When the (100) facet of spinel CdGa<sub>2</sub>O<sub>4</sub> is calculated with r2SCAN meta-GGA (remark: may be polar), the surface energy γ is 1.61 J/m2.
When the (001) surface of Rh4SiAs3 (Pm) is calculated with r2SCAN meta-GGA, the surface energy γ is 1.06 J/m2.
We ran r²SCAN+D4 on the (201) facet of triclinic VS<sub>2</sub>Cl<sub>2</sub> (P-1, No. 2) and found that its surface energy γ is 0.20 J/m2.
When the (210) facet of cubic Hg<sub>3</sub>CdTe<sub>4</sub> (P-43m, No. 215) is calculated with r2SCAN meta-GGA, the surface energy γ is 0.25 J/m2.
When the (011) surface of Cs2AgNbS4 (Fddd) is calculated with r²SCAN+rVV10, the surface energy γ is 0.21 J/m2.
We ran r2SCAN meta-GGA on the (20-21) facet of trigonal Ti<sub>6</sub>Ga<sub>2</sub>O (P-3m1, No. 164) and found that its surface energy γ is 1.89 J/m2.
When the (10-17) surface of ilmenite CdTiO3 (R-3) is calculated with r2SCAN meta-GGA, the surface energy γ is 0.90 J/m2.
When the (010) surface of NaGdI4 (P2/c) is calculated with r2SCAN meta-GGA, the surface energy γ is 0.11 J/m2.
We ran r2SCAN meta-GGA on the (01-12) surface of Pr2Co14Al3 (R-3m) and found that its surface energy γ is 1.75 J/m2.
We ran r2SCAN meta-GGA on the (100) facet of cubic Mg<sub>7</sub>Sc<sub>16</sub>SbO<sub>32</sub> (P-43m, No. 215) and found that its surface energy γ is 0.88 J/m2.
When the (0001) facet of rhombohedral InSb<sub>2</sub>Te<sub>4</sub> (R-3m, No. 166) is calculated with r²SCAN+rVV10, the surface energy γ is 0.17 J/m2.
When the (103) facet of tetragonal Ag<sub>2</sub>MgGeTe<sub>4</sub> (I-4, No. 82) is calculated with r²SCAN+rVV10, the surface energy γ is 0.48 J/m2.
When the (011) facet of orthorhombic Ni<sub>2</sub>CrS<sub>4</sub> (Imma, No. 74) is calculated with r2SCAN meta-GGA, the surface energy γ is 1.02 J/m2.
When the (10-3) facet of monoclinic HfTe<sub>3</sub> (P2<sub>1</sub>/m, No. 11) is calculated with rev-vdW-DF2 (remark: perhaps lowered by a distortion), the surface energy γ is 0.32 J/m2.
We ran r2SCAN meta-GGA on the (021) surface of Ni2GaGe3 (C2221) (no spin) and found that its surface energy γ is 1.12 J/m2.
When the (11-1) facet of monoclinic AgBi<sub>3</sub>S<sub>5</sub> (C2/m, No. 12) is calculated with r2SCAN meta-GGA, the surface energy γ is 0.34 J/m2.
We ran r2SCAN meta-GGA on the (30-31) facet of hexagonal Ta<sub>2</sub>Ni<sub>3</sub>Ru<sub>3</sub> (P-6m2, No. 187) and found that its surface energy γ is 2.70 J/m2.
We ran r²SCAN+rVV10 on the (101) surface of Mg4ZnO5 (C2/m) and found that its surface energy γ is 1.22 J/m2.
We ran r2SCAN meta-GGA on the (100) facet of tetragonal Zr<sub>2</sub>NbGe<sub>2</sub> (P4/mbm, No. 127) and found that its surface energy γ is 2.13 J/m2.
We ran r2SCAN meta-GGA on the (230) surface of Mg2GaPN4 (Pmn21) and found that its surface energy γ is 1.58 J/m2.
We ran r2SCAN meta-GGA on the (110) facet of tetragonal Ni<sub>4</sub>Cu<sub>4</sub>Zn (I4/mmm, No. 139) and found that its surface energy γ is 1.90 J/m2.
We ran r²SCAN+rVV10 on the (001) facet of orthorhombic La<sub>5</sub>Pb<sub>4</sub> (Pnma, No. 62) and found that its surface energy γ is 0.97 J/m2.
We ran r²SCAN+rVV10 on the (110) facet of inverse perovskite Ca<sub>3</sub>PbO and found that its surface energy γ is 1.05 J/m2.
We ran r2SCAN meta-GGA on the (10-11) facet of rhombohedral Hf<sub>3</sub>Co<sub>8</sub>Ga (R3m, No. 160) and found that its surface energy γ is 2.33 J/m2.
When the (211) facet of tetragonal Mo<sub>8</sub>BrF<sub>47</sub> (I4mm, No. 107) is calculated with r²SCAN+rVV10, the surface energy γ is 0.02 J/m2.
When the (130) facet of monoclinic InAlTe<sub>3</sub> (Cc, No. 9) is calculated with r2SCAN meta-GGA (remark: perhaps lowered by a distortion), the surface energy γ is 0.40 J/m2.
When the (110) facet of orthorhombic Nb<sub>3</sub>C (Pmmn, No. 59) is calculated with r2SCAN meta-GGA, the surface energy γ is 2.76 J/m2.
We ran r2SCAN meta-GGA on the (321) facet of cubic Co<sub>3</sub>Al<sub>3</sub>Si<sub>4</sub> (Im-3m, No. 229) (NSP calculation) and found that its surface energy γ is 1.78 J/m2.
When the (112) facet of tetragonal Fe<sub>2</sub>Ni<sub>9</sub>Cu (P4/mmm, No. 123) is calculated with r2SCAN meta-GGA, the surface energy γ is 2.36 J/m2.
We ran r2SCAN meta-GGA on the (10-1) facet of monoclinic MoGeAs (C2/m, No. 12) and found that its surface energy γ is 1.21 J/m2.
When the (011) surface of AgAsS (Pnma) is calculated with r²SCAN+rVV10, the surface energy γ is 0.51 J/m2.
When the (100) facet of monoclinic Mg<sub>16</sub>Hf<sub>7</sub>NbO<sub>32</sub> (C2/m, No. 12) is calculated with r2SCAN meta-GGA, the surface energy γ is 1.16 J/m2.